Calculated properties

We ran r2SCAN on Sc2NiPt3Ga2 (P3m1) and found that its width of the photon-energy range with hyperbolic dispersion is 0.00 eV and its average imaginary part of the interband relative permittivity (800–2500 nm) is 34.
When Nb4W5 (I4/mmm) is calculated with r2SCAN, the width of the photon-energy range with hyperbolic dispersion is 0.00 eV and the average imaginary part of the interband relative permittivity (800–2500 nm) is 40.
When La8CuSn2 (C2/m) is calculated with r2SCAN, the width of the photon-energy range with hyperbolic dispersion is 0.00 eV and the average imaginary part of the interband relative permittivity (800–2500 nm) is 45.
We ran r2SCAN on Zn7Al (P-6m2) and found that its width of the photon-energy range with hyperbolic dispersion is 0.00 eV and its average imaginary part of the interband relative permittivity (800–2500 nm) is 27.
We ran r2SCAN on Laves phase U2Fe3Ge and found that its width of the photon-energy range with hyperbolic dispersion is 0.00 eV and its average imaginary part of the interband relative permittivity (800–2500 nm) is 51.
We ran r2SCAN on La3GaSi (P21/m) and found that its width of the photon-energy range with hyperbolic dispersion is 0.00 eV and its average imaginary part of the interband relative permittivity (800–2500 nm) is 44.
We ran r2SCAN on SrRhGa2 (Pnma) and found that its width of the photon-energy range with hyperbolic dispersion is 0.00 eV and its average imaginary part of the interband relative permittivity (800–2500 nm) is 32.
When Ni6AlGe (P4/mmm) is calculated with r2SCAN, the width of the photon-energy range with hyperbolic dispersion is 0.00 eV and the average imaginary part of the interband relative permittivity (800–2500 nm) is 42.
When Au3Ge2Sb2 (C2/m) is calculated with r2SCAN, the width of the photon-energy range with hyperbolic dispersion is 0.00 eV and the average imaginary part of the interband relative permittivity (800–2500 nm) is 45.
When SrPdZn2Ge (Imm2) is calculated with r2SCAN, the width of the photon-energy range with hyperbolic dispersion is 0.00 eV and the average imaginary part of the interband relative permittivity (800–2500 nm) is 22.
When CaY4Cu5 (P4/mmm) is calculated with r2SCAN, the width of the photon-energy range with hyperbolic dispersion is 0.00 eV and the average imaginary part of the interband relative permittivity (800–2500 nm) is 31.
When LaMg2In3 (P63/mmc) is calculated with r2SCAN, the width of the photon-energy range with hyperbolic dispersion is 0.00 eV and the average imaginary part of the interband relative permittivity (800–2500 nm) is 50.
When YSc2Pd2 (P4/mbm) is calculated with r2SCAN, the width of the photon-energy range with hyperbolic dispersion is 0.00 eV and the average imaginary part of the interband relative permittivity (800–2500 nm) is 40.
We ran r2SCAN on La2MgCo (P4/mmm) and found that its width of the photon-energy range with hyperbolic dispersion is 0.00 eV and its average imaginary part of the interband relative permittivity (800–2500 nm) is 28.
We ran r2SCAN on LaAuIn2 (Cmcm) and found that its width of the photon-energy range with hyperbolic dispersion is 0.00 eV and its average imaginary part of the interband relative permittivity (800–2500 nm) is 34.
When LaNi5Cu7 (Imm2) is calculated with r2SCAN, the width of the photon-energy range with hyperbolic dispersion is 0.00 eV and the average imaginary part of the interband relative permittivity (800–2500 nm) is 46.
When SrRhO2 (Cmcm) is calculated with r2SCAN, the width of the photon-energy range with hyperbolic dispersion is 1.94 eV and the average imaginary part of the interband relative permittivity (800–2500 nm) is 1.4.
When Pd2Pt8Al (Immm) is calculated with r2SCAN, the width of the photon-energy range with hyperbolic dispersion is 0.00 eV and the average imaginary part of the interband relative permittivity (800–2500 nm) is 77.
We ran r2SCAN on Ba3Ag9Au2 (Immm) and found that its width of the photon-energy range with hyperbolic dispersion is 0.00 eV and its average imaginary part of the interband relative permittivity (800–2500 nm) is 34.
When Fe5Ga3 (Cmmm) is calculated with r2SCAN, the width of the photon-energy range with hyperbolic dispersion is 0.00 eV and the average imaginary part of the interband relative permittivity (800–2500 nm) is 35.
When Y2Fe3Ru (P63/mmc) is calculated with r2SCAN, the width of the photon-energy range with hyperbolic dispersion is 0.00 eV and the average imaginary part of the interband relative permittivity (800–2500 nm) is 46.
When SrLa2Au (P4mm) is calculated with r2SCAN, the width of the photon-energy range with hyperbolic dispersion is 0.00 eV and the average imaginary part of the interband relative permittivity (800–2500 nm) is 36.
When CaY3Mg8 (P3m1) is calculated with r2SCAN, the width of the photon-energy range with hyperbolic dispersion is 0.00 eV and the average imaginary part of the interband relative permittivity (800–2500 nm) is 45.
We ran r2SCAN on Sc6Au5In (Immm) and found that its width of the photon-energy range with hyperbolic dispersion is 0.00 eV and its average imaginary part of the interband relative permittivity (800–2500 nm) is 22.